First-principles data

At the r2SCAN on a learned potential's paths level, Ca migration by the vacancy mechanism in CaGaGe [P63/mmc] (path: the easiest that leads in all three directions) shows an activation energy for migration in all three dimensions of 3.85 eV.
According to r2SCAN on a learned potential's paths, oxygen vacancy hopping in polar orthorhombic zirconia (ion charge: -2, path: the easiest that leads in all three directions) has an activation energy for migration in all three dimensions of 0.75 eV.
According to r2SCAN on a learned potential's paths, strontium vacancy hopping in orthorhombic perovskite strontium zirconate [#62] (ion charge: 2, path: the easiest that leads in all three directions) has an activation energy for migration in all three dimensions of 3.39 eV.
At the r2SCAN on a learned potential's paths level, magnesium vacancy hopping in ordered Mg₀.₇₅Zn₀.₂₅O [#8] (ion charge: 2, path: the easiest that leads in all three directions) shows an activation energy for migration in all three dimensions of 1.35 eV.
At the r2SCAN on a learned potential's paths level, Mg migration by the vacancy mechanism in Mg2CdS3 [Fdd2] (charge: 2, path: the easiest that leads in all three directions) shows an activation energy for migration in all three dimensions of 0.83 eV.
At the r2SCAN on a learned potential's paths level, sulfur vacancy hopping in Ba₂CrNbS₆ [#12] (ion charge: -2, path: the easiest that leads in all three directions) shows an activation energy for migration in all three dimensions of 0.89 eV.
According to r2SCAN on a learned potential's paths, zinc vacancy hopping in wurtzite-derived Zn₃MoN₄ (ion charge: 2, path: the easiest that leads in all three directions) has an activation energy for migration in all three dimensions of 1.32 eV.
At the r2SCAN on a learned potential's paths level, B migration by the interstitial mechanism in NbNiB [Cmcm] (path: the easiest that leads in all three directions) shows an activation energy for migration in all three dimensions of 5.48 eV.
According to r2SCAN+rVV10 on a learned potential's paths, interstitial barium diffusion in BaLa₃Se₄ [#194] (path: the easiest that leads in all three directions) has an activation energy for migration in all three dimensions of 1.93 eV.
According to r2SCAN on a learned potential's paths, interstitial magnesium diffusion in Mg₂IrSn [#194] (path: the easiest that leads in all three directions) has an activation energy for migration in all three dimensions of 2.02 eV.
At the r2SCAN on a learned potential's paths level, P migration by the interstitial mechanism in 2-MnP4 [P-1] (path: the easiest that leads in all three directions) shows an activation energy for migration in all three dimensions of 1.51 eV.
At the r2SCAN on a learned potential's paths level, nitrogen vacancy hopping in ordered Zr₀.₅Ti₀.₅N [#123] (path: the easiest that leads in all three directions) shows an activation energy for migration in all three dimensions of 3.45 eV.
At the r2SCAN on a learned potential's paths level, interstitial sulfur diffusion in La₃YS₄ [#12] (path: the easiest that leads in all three directions) shows an activation energy for migration in all three dimensions of 1.39 eV.
According to r2SCAN on a learned potential's paths, oxygen vacancy hopping in rhombohedral perovskite lanthanum aluminate (ion charge: -2, path: the easiest that leads in all three directions) has an activation energy for migration in all three dimensions of 0.61 eV.
According to r2SCAN on a learned potential's paths, Sr migration by the vacancy mechanism in Sr2PdZrO6 [P21/c] (charge: 2, path: the easiest that leads in all three directions) has an activation energy for migration in all three dimensions of 3.33 eV.
According to r2SCAN on a learned potential's paths, copper vacancy hopping in copper bismuth oxide [#130] (ion charge: 2, path: the easiest that leads in all three directions) has an activation energy for migration in all three dimensions of 3.34 eV.
At the r2SCAN on a learned potential's paths level, interstitial barium diffusion in BaRu₂O₆ [#162] (ion charge: 2, path: the easiest that leads in all three directions) shows an activation energy for migration in all three dimensions of 3.53 eV.
According to r2SCAN on a learned potential's paths, boron vacancy hopping in β-molybdenum diboride [#166] (path: the easiest that leads in all three directions) has an activation energy for migration in all three dimensions of 6.54 eV.
According to r2SCAN+U on a learned potential's paths, interstitial iron diffusion in iron(II) niobate [#60] (ion charge: 2, path: the easiest that leads in all three directions) has an activation energy for migration in all three dimensions of 2.96 eV.
According to r2SCAN on a learned potential's paths, copper vacancy hopping in orthorhombic copper zinc silicon sulfide (ion charge: 1, path: the easiest that leads in all three directions) has an activation energy for migration in all three dimensions of 1.33 eV.
According to r2SCAN on a learned potential's paths, Al migration by the vacancy mechanism in GaAl7N8 [Cm] (charge: 3, path: the easiest that leads in all three directions) has an activation energy for migration in all three dimensions of 2.48 eV.
According to r2SCAN on a learned potential's paths, Sr migration by the vacancy mechanism in Sr2Bi2O5 [Pnma] (charge: 2, path: the easiest that leads in all three directions) has an activation energy for migration in all three dimensions of 5.40 eV.
According to r2SCAN on a learned potential's paths, tungsten vacancy hopping in epsilon-Fe2N-type ditungsten carbide (path: the easiest that leads in all three directions) has an activation energy for migration in all three dimensions of 3.18 eV.
According to r2SCAN on a learned potential's paths, interstitial zinc diffusion in wurtzite zinc selenide [#186] (ion charge: 2, path: the easiest that leads in all three directions) has an activation energy for migration in all three dimensions of 0.17 eV.
At the r2SCAN on a learned potential's paths level, interstitial strontium diffusion in Sr₃SmRhO₆ [#167] (ion charge: 2, path: the easiest that leads in all three directions) shows an activation energy for migration in all three dimensions of 1.50 eV.
At the r2SCAN on a learned potential's paths level, V migration by the vacancy mechanism in V5Ir [Cmmm] (path: the easiest that leads in all three directions) shows an activation energy for migration in all three dimensions of 1.28 eV.
At the r2SCAN on a learned potential's paths level, Se migration by the vacancy mechanism in Mo3Se4 [R-3] (path: the easiest that leads in all three directions) shows an activation energy for migration in all three dimensions of 1.47 eV.
According to r2SCAN on a learned potential's paths, lanthanum vacancy hopping in La₄C₅ [#55] (path: the easiest that leads in all three directions) has an activation energy for migration in all three dimensions of 1.49 eV.
According to r2SCAN+rVV10 on a learned potential's paths, interstitial sulfur diffusion in CsErS₂ [#194] (path: the easiest that leads in all three directions) has an activation energy for migration in all three dimensions of 0.90 eV.
At the r2SCAN on a learned potential's paths level, Ca migration by the interstitial mechanism in Ca3SiO [Imma] (charge: 2, path: the easiest that leads in all three directions) shows an activation energy for migration in all three dimensions of 0.30 eV.
At the r2SCAN on a learned potential's paths level, interstitial sulfur diffusion in Cd₃BeS₄ [#121] (path: the easiest that leads in all three directions) shows an activation energy for migration in all three dimensions of 0.76 eV.
According to r2SCAN+rVV10 on a learned potential's paths, interstitial chlorine diffusion in cotunnite (lead chloride) (ion charge: -1, path: the easiest that leads in all three directions) has an activation energy for migration in all three dimensions of 0.33 eV.